DFT results

r2SCAN+rVV10 with HSE06 band edges predicts that a chromium atom occupying a magnesium lattice site in MgCdZn₂Se₄ (No. 121) (at the defect's most favorable μ limit) has a formation energy with Fermi level in mid gap of 0.75 eV.
HSE06 hybrid DFT gives the (001) K₂AgTaS₄ surface (No. 70) (K-terminated, with 2 S beneath, from the bulk band edges) an ionization energy of 5.49 eV.
r2SCAN+rVV10 with HSE06 band edges predicts that the indium vacancy in In₂AlAs₃ (No. 119) (at the defect's most favorable μ limit) (remark: further charges may be stable) has a formation energy with Fermi level in mid gap of 2.24 eV.
r2SCAN+rVV10 predicts that Sn₂PoSe₆ (No. 12) has a formation energy of -0.33 eV per atom.
r2SCAN meta-GGA gives the (100) Ru₂O₅ surface (No. 15) (O-terminated, with Ru beneath) a surface energy of 1.31 J/m².
r2SCAN with HSE06 band edges predicts that a strontium interstitial in SrCu₂O₂ (No. 141) (remark: further charges may be stable) has a transition level above valence band (+2/+1) of 2.50 eV, a transition level below conduction band (+2/+1) of 0.69 eV, a transition level above valence band (+1/0) of 2.66 eV and a transition level below conduction band (+1/0) of 0.53 eV.
r2SCAN meta-GGA predicts that the neutral phosphorus vacancy in MnNiP (No. 189) (under P-rich growth conditions, 1a site at x = 0, y = 0, z = 0) has a formation energy of 1.88 eV.
r2SCAN+rVV10 gives the (110) surface of antifluorite Rb2Se (Fm-3m) (ending in Rb2Se over Rb2Se) a filled surface states above valence top of 0.22 eV and a tensile surface stress averaged over directions of 0.1 N/m.
r2SCAN with HSE06 band edges predicts that a nitrogen atom occupying an oxygen lattice site in SrLaGaO₄ (No. 107) (Wyck. 4b, frac. coords. 0 0.5 0.15) (remark: further charges may be stable) has a unpaired electrons (charge +3) of 0.00, a unpaired electrons (charge +2) of 1, a unpaired electrons (charge 0) of 1 and a unpaired electrons (charge -1) of 0.00.
r2SCAN with HSE06 band edges predicts that the oxygen vacancy in cuprite (Cu₂O) (at the defect's most favorable μ limit) (remark: further charges may be stable) has a formation energy with Fermi level at valence band top (charge 0) of 0.54 eV.
r2SCAN+rVV10 with HSE06 band edges predicts that an aluminum atom occupying a magnesium lattice site in Rb₂Mg₅As₄ (No. 63) (8g site at (0.14, 0.37, 0.25)) (remark: further charges may be stable) has a unpaired electrons (charge +1) of 0.00 and a unpaired electrons (charge 0) of 1.
HSE06 hybrid DFT predicts that the (112) scheelite-type CaZnF₄ surface (F-terminated, with 2 F beneath, from the bulk band edges) has an ionization energy of 10.41 eV.
r2SCAN meta-GGA gives the (0001) Cu₃O₂ surface (No. 166) (O-terminated, with 3 Cu beneath) a work function of 5.38 eV.
r2SCAN meta-GGA gives the dilute limit of S doping in SrAl₄ (No. 139) (remark: it replaces Al) a heat of solution at saturation of 2.77 eV, a change of volume of 6.4 Å³ per solute atom and a strongest binding with a neighbouring vacancy of 0.69 eV.
r2SCAN meta-GGA predicts that the (001) surface of Ag2HgSiSe2S2 (C2) (ending in half a plane of Hg over Se, from the bulk band edges) has an ionization energy of 5.37 eV.
HSE06 hybrid DFT predicts that the vacancy–phosphorus complex (V_Si–P_Si) in zinc-blende Si₀.₅Ge₀.₅ (modeled as an ordered alloy) (remark: P_Si–v_Si(-2) can rearrange into a lower defect; P_Si–v_Si can rearrange into a lower defect) has a net spin moment (charge -2) of 1 μB.
r2SCAN with HSE06 band edges predicts that S on O's site in CaH2P2O7 (C2/c) (site 4e at 0 0.53 0.25, in the growth that favours it most) (remark: further charges may be stable) has a formation energy with Fermi level in mid gap of 1.50 eV.
r2SCAN+rVV10 gives the (001) UH₁₂C₈O₆ surface (No. 2) (terminated by half a plane of U, with O beneath, from the bulk band edges) an ionization energy of 5.75 eV.
HSE06 hybrid DFT predicts that the (011) La₁₁Y₅O₂₄ surface (No. 5) (terminated by 3 O, with 3 O and O beneath, from the bulk band edges) has an electron affinity of 1.39 eV.
r2SCAN meta-GGA gives the (110) EuPt₂ surface (No. 227) (Pt-terminated, with EuPt beneath) a work function of 4.40 eV.
r2SCAN with HSE06 band edges gives a carbon atom occupying an oxygen lattice site in PdSO₄ (No. 15) (Wyckoff site 8f, x = 0.17, y = 0.06, z = 0.79) (remark: further charges may be stable) an emission width at 300 K (electron capture at charge +1) of 0.50 eV.
r2SCAN+rVV10 with HSE06 band edges predicts that a gallium atom occupying a germanium lattice site in δ-GeS₂ (remark: further charges may be stable) has a transition level above valence band (0/-1) of 0.97 eV and a transition level below conduction band (0/-1) of 2.38 eV.
HSE06 hybrid DFT predicts that a random mixed crystal of Sc₁.₂₅Gd₀.₇₅O₃ (No. 206) has a theoretical band gap of 5.53 eV.
r2SCAN meta-GGA predicts that a random mixed crystal of ZnSiAs₀.₇₅P₁.₂₅ (No. 122) has a mixing energy of 6.8 meV/atom, an interaction parameter of 0.058 eV per shared site, a density of 3.94 g/cm³ and a volume above Vegard's law of -0.1 %.